hydroxylated m-ZrO₂(-111) at a bridging OH coverage of 4.5 nm⁻², intact adsorbed SiMe3(OEt), adsorption density 0.75 nm⁻² / r2SCAN on r2SCAN+rVV10 geometries (remark: a bond of the surface opens) / ΔE_vac (adsorbate-covered minus adsorbate-free surface) -0.74 eV
(101) surface of α-cristobalite SiO₂ with a single-silanol density of 4.9 nm⁻², adsorbed product of the step O-WCl4* + BEt3 → O-WEtCl3* + BEt2Cl (earlier: WCl5 binds at O-H and loses Cl as HCl), adsorption density 0.61 nm⁻² / r2SCAN on r2SCAN+rVV10 geometries (remark: the product may have lower forms) / ΔE_vac (adsorbate-covered minus adsorbate-free surface) 0.02 eV
hydroxyl-covered m-HfO₂(-111) with terminal OH at 2.3/nm², bridging OH at 2.3/nm² and H₂O at 2.3/nm², intact adsorbed EtOH, adsorption density 0.76 nm⁻² / r2SCAN on r2SCAN+rVV10 geometries / ΔE_vac (adsorbate-covered minus adsorbate-free surface) -0.49 eV
β-Si₃N₄(0001) slab terminated by 6.0 OH and 6.0 NH per square nanometer of surface, intact adsorbed GaEt3, adsorption density 0.67 nm⁻² / r2SCAN on r2SCAN+rVV10 geometries (remark: the surface is metastable, as it has a lower form) / ΔE_vac (adsorbate-covered minus adsorbate-free surface) 0.00 eV
clean Ge(100)-p(2×2) surface with asymmetric dimers, intact adsorbed PH3, adsorption density 0.78 nm⁻² / r2SCAN on r2SCAN+rVV10 geometries / ΔE_vac (adsorbate-covered minus adsorbate-free surface) -0.64 eV
clean rutile TiO₂(110) surface, adsorbed product of the step Si2Cl6 → SiCl3* + SiCl3* (SiCl3 = trichlorosilyl), adsorption density 0.87 nm⁻² / r2SCAN on r2SCAN+rVV10 geometries (remark: the product may have lower forms) / ΔE_vac (adsorbate-covered minus adsorbate-free surface) 0.21 eV
amorphous Al₂O₃ surface with OH at an areal density of 7.2 nm⁻², intact adsorbed SiH2(NEt2)2, adsorption density 0.45 nm⁻² / r2SCAN on r2SCAN+rVV10 geometries (remark: one small patch, and a learned potential made the glass; the surface is metastable, as it has a lower form) / ΔE_vac (adsorbate-covered minus adsorbate-free surface) -0.51 eV
bare (10-10) face of GaN, reacted SiH2I2 (split into H2ISi (on Ga and N) and I (on Ga)), adsorption density 1.01 nm⁻² / r2SCAN on r2SCAN+rVV10 geometries (remark: other products may be lower) / ΔE_vac (adsorbate-covered minus adsorbate-free surface) 0.00 eV